Simulation summary

Zn in P63/mmc, No. 194; r2SCAN; maximum ρλ over the transport axes 10.7 ×10⁻¹⁶ Ω m²
Ti2FeCoPt2Al2 in P-4m2, No. 115; r2SCAN; maximum ρλ over the transport axes 21.1 ×10⁻¹⁶ Ω m²; degree of spin polarization of the current -1 %
La2YRh9 in R-3m, No. 166; r2SCAN; maximum ρλ over the transport axes 14.3 ×10⁻¹⁶ Ω m²
D022 TaNi3 in I4/mmm; r2SCAN; maximum ρλ over the transport axes 14.7 ×10⁻¹⁶ Ω m²
PtAu2Sn2Bi2 in C2/m, No. 12; r2SCAN; maximum ρλ over the transport axes 22.0 ×10⁻¹⁶ Ω m²
Y3Ag4Sn4 in Immm, No. 71; r2SCAN; maximum ρλ over the transport axes 65.7 ×10⁻¹⁶ Ω m²
Ba2GaAl4Si3 in P-4m2; r2SCAN; maximum ρλ over the transport axes 102 ×10⁻¹⁶ Ω m²
Ni2Pd8Ag in C2/m; r2SCAN; maximum ρλ over the transport axes 14.7 ×10⁻¹⁶ Ω m²; degree of spin polarization of the current 46 %
Hf2TaRu5B2 in P4/mbm; r2SCAN; maximum ρλ over the transport axes 28.4 ×10⁻¹⁶ Ω m²
La3Co2Zn4 in C2/m, No. 12; r2SCAN; maximum ρλ over the transport axes 36.3 ×10⁻¹⁶ Ω m²
Sr2Ru3B5 in C2; r2SCAN; maximum ρλ over the transport axes 53.4 ×10⁻¹⁶ Ω m²
Ca2NiSi in R3m, No. 160; r²SCAN+rVV10; maximum ρλ over the transport axes 37.7 ×10⁻¹⁶ Ω m²
Y2CuSi2 in C2/m; r2SCAN; maximum ρλ over the transport axes 46.1 ×10⁻¹⁶ Ω m²; degree of spin polarization of the current 25 %
BaCu4S4 in I4/m; r2SCAN; maximum ρλ over the transport axes 43.0 ×10⁻¹⁶ Ω m²
Ca2Pt7GaAs3 in I-4m2, No. 119; r2SCAN; maximum ρλ over the transport axes 141 ×10⁻¹⁶ Ω m²
PdInGa4 in I4/mcm, No. 140; r2SCAN; maximum ρλ over the transport axes 24.3 ×10⁻¹⁶ Ω m²
Ni2ZnGa in P4/mmm, No. 123; r2SCAN; maximum ρλ over the transport axes 8.23 ×10⁻¹⁶ Ω m²
Np2AsH2Se in P-3m1, No. 164; r2SCAN; maximum ρλ over the transport axes 56.1 ×10⁻¹⁶ Ω m²; degree of spin polarization of the current 100 %
Pr2Ni7 in R-3m; r2SCAN; maximum ρλ over the transport axes 28.6 ×10⁻¹⁶ Ω m²; degree of spin polarization of the current 3 %
Pd6Cu2Ag in Fmmm, No. 69; r2SCAN; maximum ρλ over the transport axes 11.5 ×10⁻¹⁶ Ω m²
Ca6Ag3Ge5 in Cm, No. 8; r2SCAN; maximum ρλ over the transport axes 233 ×10⁻¹⁶ Ω m²
Ca2Zn3Ga5 in P-4m2, No. 115; r2SCAN; maximum ρλ over the transport axes 24.6 ×10⁻¹⁶ Ω m²
Y2RuPdGa4 in Amm2, No. 38; r2SCAN; maximum ρλ over the transport axes 20.4 ×10⁻¹⁶ Ω m²
LaPd3Si2 in C2/m, No. 12; r2SCAN; maximum ρλ over the transport axes 30.5 ×10⁻¹⁶ Ω m²